First-principles data

Zn2SiO4 (zinc silicate) (I-42d), Ag at the Si position (AgSi), 1 out of 8 / BEEF-vdW / net μ_spin per cell: 3 μ_B / maximum spin magnetic moment on a single atom: 0.746 μ_B
Mn4SnO8 (C2/m), P at the O position (PO) (site 2 of 3), 1 out of 16 / r2SCAN (remark: not the ground state) / net μ_spin per cell: 33 μ_B / maximum spin magnetic moment on a single atom: 4.349 μ_B
Mo3VSeTe7 (P3m1), neutral Mo-site vacancy (v_Mo) (site 2 of 3), 36-atom simulation cell / rev-vdW-DF2 (remark: doubtful: the moment doesn't fit the electron count, so bands are partly filled on this k-mesh) / net μ_spin per cell: 3.364 μ_B / maximum spin magnetic moment on a single atom: 0.878 μ_B
Cs2LiCrI6 (P-3m1), S at the I position (SI), 1 out of 18 / r2SCAN+rVV10 / net μ_spin per cell: 8 μ_B / maximum spin magnetic moment on a single atom: 3.190 μ_B
KAcSeTe (R3m), I substituting for Se, 1 in 7 / r2SCAN (remark: doubtful) / net μ_spin per cell: 0.205 μ_B / maximum spin magnetic moment on a single atom: 0.011 μ_B
InS, Sn substituting for In in a sheet, 1 in 18 / TM (remark: doubtful) / net μ_spin per cell: 0.500 μ_B / maximum spin magnetic moment on a single atom: 0.083 μ_B
H2VSeO5 (P-1), N at the O position (N_O) (next to 1 Se and 2 V), 1 out of 20 / rVV10 / net μ_spin per cell: 3 μ_B / maximum spin magnetic moment on a single atom: 0.713 μ_B
LiLa2FeO6 (R-3), V substituting for Li, 1 in 4 / r2SCAN+rVV10 (remark: not the ground state) / net μ_spin per cell: 14 μ_B / maximum spin magnetic moment on a single atom: 3.143 μ_B